Calculated properties

Calculations on La6SbAs2Te3 in C2/m, no. 12 with r2SCAN+rVV10 yield an elastic constant (C46) of -10.6 GPa.